* reaction Al(CH3)3* → Al(CH3)2* + CH3* on Ru(10-15) precovered with 2.4 Me-amd per nm², 1.69 nm² cell, Me-amd: N,N'-dimethylacetamidinate: harmonic transition-state theory on optB88-vdW//rev-vdW-DF2 (remark: the same calculation in rev-vdW-DF2 missed its lab check on clean surfaces' barriers; an adsorbed state may be short-lived; it may split as it lands; the barrier may be far too high, as the path may not begin at the reactant's lowest pose; may be too fast, as any rise to the separated fragments isn't counted) log₁₀ of the forward rate constant k<sub>f</sub> (s⁻¹) at 200 °C 6.1, log₁₀ of the forward rate constant k<sub>f</sub> (s⁻¹) at 300 °C 7.3, log₁₀ of the forward rate constant k<sub>f</sub> (s⁻¹) at 400 °C 8.1